First-principles data

At the r²SCAN+U level, Ca2VWO6 (I4/m) shows a first-neighbor distance r(W–O) of 1.90 angstrom, a first-neighbor distance r(V–O) of 1.97 angstrom and a first-neighbor distance r(Ca–O) of 2.44 angstrom. At the r2SCAN meta-GGA level, Nd10S19 (P42/n) shows a shear modulus G of 44.9 GPa, a tensile modulus of 114 GPa, a Poisson's ratio σ of 0.27, a calculated density of 5.22 g cm⁻³, a bulk modulus B of 82.2 GPa and an elastic anisotropy (universal index) of 0.13.